DFT results

(101) surface of α-cristobalite SiO2 with 4.9 Q³ silanols/nm², band of the skeletal bend at CH bonded to two C and Hf (the 2nd highest in wavenumber of 3 such; 2 modes per cell) at the reacting site after the step O-H* + Hf(MeCp)2Me(OMe) → O-Hf(MeCp)2Me* + MeOH, cell area 1.6 nm² | GGA-PBEsol (remark: such values missed their lab check in r2SCAN+rVV10; the product may have lower forms) | harmonic band position averaged over modes with intensities as weights 608 1/cm